Calculated properties

| formula | symmetry | functional | remark | formation energy from the elements [eV/atom] |
|---|---|---|---|---|
| Ba3AlO4F | I4/mcm | SevenNet-l3i5 (machine-learned potential) | - | -2.98 |
| orthorhombic AgCa2Mg | No. 38 | PBEsol | - | -0.15 |
| orthorhombic tin triphosphide | No. 25 | PBEsol+D3(BJ) | - | 0.01 |
| ScBrCl2 | P1 | r2SCAN | doubtful: it includes the strain energy of another functional's geometry | -2.32 |
| hexagonal AlC4RuZr6 | No. 187 | PBEsol | - | -0.74 |
| orthorhombic AlCd2N4P | No. 31 | HSE06 | - | -0.45 |
| rhombohedral BiO6SbSr2 | No. 148 | SevenNet-0 (machine-learned potential) | - | -2.09 |
| orthorhombic BCCo4Sc2Si2 | No. 38 | PET-OMat-S (machine-learned potential) | - | -0.58 |
| SrTa2Si2C | P4/mmm | rVV10 | - | -0.39 |
| orthorhombic Nb2SbTi | No. 40 | mBEEF | doubtful: it includes the strain energy of another functional's geometry | -0.40 |
| monoclinic AsIn6PS4 | No. 12 | r2SCAN | - | -0.47 |
| cubic OVZr3 | No. 221 | HSE06 | - | -0.98 |
| AlIn5As6 | P-31m | r2SCAN | - | -0.11 |
| monoclinic In2S3Se3Y2 | No. 8 | HSE06+D3(BJ) | - | -1.50 |
| rhombohedral BBr2KMg2O3 | No. 155 | SevenNet-0 (machine-learned potential) | - | -2.33 |
| monoclinic Cl2HgO2PbSn | No. 8 | PBEsol | - | -1.02 |